First-principles data

compound	symmetry	case	functional	remark	result
pair of neutral As and La atoms in vacuum	-	spin-polarized (unrestricted), lowest state found	scalar-relativistic r2SCAN	-	difference between the numbers of majority- and minority-spin electrons at 0.3 Å 2; difference between the numbers of majority- and minority-spin electrons at 0.35 Å 2; difference between the numbers of majority- and minority-spin electrons at 0.4 Å 0.00; difference between the numbers of majority- and minority-spin electrons at 0.45 Å 0.00; difference between the numbers of majority- and minority-spin electrons at 0.5 Å 2; difference between the numbers of majority- and minority-spin electrons at 0.6 Å 6
SiCl adsorbed on Ni(111)	-	0.85 nm² surface supercell	rev-vdW-DF2	-	work function of the adsorbate-covered surface at 9.4 per nm² 4.79 eV; q_Bader per adsorbate (average, 9.4 nm⁻²) 0.50 e; work function of the adsorbate-covered surface at 10.6 per nm² 4.85 eV; q_Bader per adsorbate (average, 10.6 nm⁻²) 0.46 e
Mo/o-Hf0.5Zr0.5O2/Mo stack in short circuit ((001)-oriented Pca2_1 film, (110)-oriented metal)	-	8 cation planes, ordered cation sublattice, film's in-plane lattice imposed on bcc Mo, abrupt monodomain model, top interface with Al on all outermost cation sites and a deficit of 1/2 O per such site, P (from cubic fluorite) pointing away from the bottom interface	PBEsol with a finer k-mesh on r2SCAN+rVV10 geometries	the same calculation in HSE06 missed its lab check	n-type SBH (polarization away from the interface) 1.33 eV; n-type Schottky barrier with polarisation pointing towards the interface 0.80 eV; φBp at the interface where P points from the electrode into the film 2.69 eV; hole barrier height for polarization directed toward the interface 3.22 eV
free-standing HfO2 slab (parent phase: polar orthorhombic Pca21, orientation: (001), cation layers: 6)	-	bulk polarization along c, both surfaces with 2 HF adsorbed apiece per 26 Å² cell, surface polarity assigned as cleaved	HSE06 on r2SCAN+rVV10 geometries	not checked against measurements	ΔE_bulk of the parent phase relative to the m-phase (P21/c) 72.4 meV per cation
CH2CNC/RuAl(100) (Al-terminated)	-	-	rev-vdW-DF2	-	shortest C-Al distance (adsorbate C, surface Al) 2.06 Å; longest intra-adsorbate C-N bond length 1.39 Å; intra-adsorbate C–C bond length 1.34 Å; adsorbate C–H bond length 1.09 Å
tantalum nitride	No. 187	randomly distributed substitutional C on N sites, concentration 24% on the nitrogen sublattice, 11.8 per 100 sites overall	r2SCAN on PBEsol geometries	-	approximate Ta share of the projected DOS at the Fermi level 94 %; approximate N share of the projected DOS at the Fermi level 4 %; approximate C share of the projected DOS at the Fermi level 2 %
wurtzite zinc oxide	No. 186	Cd dopant on a Zn site, charge 0, atom: Zn with 4 O at 1.97 to 1.99 Å, 5.2 Å from the defect	r2SCAN ΔSCF	such values missed their lab check, which had only other elements	Zn 2p core-electron binding energy shift (ΔCEBE) relative to the pristine lattice 0.05 eV; initial-state Zn 2p binding-energy shift with respect to the pristine crystal 0.06 eV; core-hole screening component of the zinc 2p XPS chemical shift vs. the defect-free crystal -0.01 eV
gaseous IrF3(NH2)	-	name: amidotrifluoroiridium	B2GP-PLYP-D3(BJ)//ωB97X-D3(BJ)	not checked against measurements	VIE 10.56 eV; EA_vert 3.05 eV; adiabatic electron affinity (AEA) 3.36 eV; vertical photodetachment energy of the anion 3.66 eV